lithium zinc vanadate in Imma; r²SCAN; hole eff. mass (c direction) 1.3 mₑ; hole effective mass along the b axis 1.4 mₑ; effective mass of holes in the a direction 2.5 mₑ
ordered Mg₀.₅Cd₀.₅Br₂ in R-3m; r²SCAN; bandgap (r2SCAN, SOC not included) 3.96 eV